Crystal; Space group; System; Functional; Average volume per atom [Å^3/atom]
GaSn2Sb; Pmm2; -; r2SCAN+rVV10; 25.4
InZr2TiN5; Cm; -; DFT (r2SCAN); 14.4
GaNbWS5; Pm; -; r2SCAN+rVV10; 19.9
MnFeCoSi; F-43m; -; DFT (r2SCAN); 10.8
SnS6; P-1; -; r2SCAN+rVV10; 27.2
Ga2N; P21; no spin; DFT (r2SCAN); 14.1
AuGaHfO3; P-1; -; DFT (r2SCAN); 13.2
Co2NiPt; Ama2; -; DFT (r2SCAN); 12.0
Li5Rh3O8; R-3m; -; DFT (r2SCAN); 9.1
AlTiMo3N6; P6322; -; DFT (PBEsol); 9.8
Fe3CuAl4; I4/mmm; -; DFT (r2SCAN); 12.5
Ir2O3F; Amm2; -; DFT (r2SCAN); 11.2
Zn3Mo2N4; P3m1; -; DFT (r2SCAN); 11.0
Ti2GeSi3; Pmmn; -; DFT (r2SCAN); 14.7
Te8O17F15; P-1; -; hybrid DFT (HSE06); 14.6
Ti5W; Cmmm; -; DFT (r2SCAN); 17.0